At the r2SCAN-L level, GeH4 in C2/c (at 2 GPa) shows a reciprocal of the direction-averaged inverse hole effective mass of 0.913 m₀.
According to r2SCAN+rVV10, Cs2ScAgH6 in Fm-3m (remark: doubtful) has a reciprocal of the direction-averaged inverse hole effective mass of 1.172 m₀.
At the r2SCAN+D3(BJ) level, C16H12Se2 in P21/c shows a reciprocal of the direction-averaged inverse hole effective mass of 5.000 m₀.
At the WC level, Pb2MgZnSe4 in Pm shows a reciprocal of the direction-averaged inverse hole effective mass of 0.633 m₀.
According to DFT-HSE06, NaAg2AlCl6 in Fm-3m (remark: doubtful) has a reciprocal of the direction-averaged inverse hole effective mass of 1.500 m₀.
According to mBJ, KAg3CdC6N6 in P312 ((0001)-plane biaxial strain: +1%) has a reciprocal of the direction-averaged inverse hole effective mass of 1.353 m₀.
At the DFT (LDA) level, zinc pyroarsenate (Zn2As2O7) in P-1 shows a reciprocal of the direction-averaged inverse hole effective mass of 2.181 m₀.
According to DFT-PBEsol, GdY3Al4O12 in Pm has a reciprocal of the direction-averaged inverse hole effective mass of 1.045 m₀ and a largest atomic spin magnetic moment of 6.858 Bohr magnetons.